DFT results

Formula; System; Theory; Remark; Result
a-In–Ga–Zn–O with cation ratio In:Ga:Zn = 3:1:1; "In atom (bonded to 6 O; to 7 O without the defect; 3.04 Å from the defect) at interstitial H (charge -1; as H on metal; nearest metals In at 2.0 Å, In at 2.0 Å, In at 2.8 Å, In at 2.9 Å and In at 3.0 Å)"; DFT (r2SCAN); "such values missed their lab check, which had only other elements; a learned potential made the glass; usually not the lowest form at this charge; includes a lasting rearrangement of the glass"; "C_Q(¹¹⁵In) 144 MHz; EFG tensor asymmetry 0.86"
aqueous conversion of [VOF(OH)2] (tetrahedral, singlet) to [VO2F(H2O)2] (trigonal bipyramidal, singlet); balancing H2O in the liquid state; LC-ωPBE-D3(BJ)/SMD//B3LYP-D4 with no outer waters; not checked against measurements; ΔG° at 25 °C 27.1 kJ/mol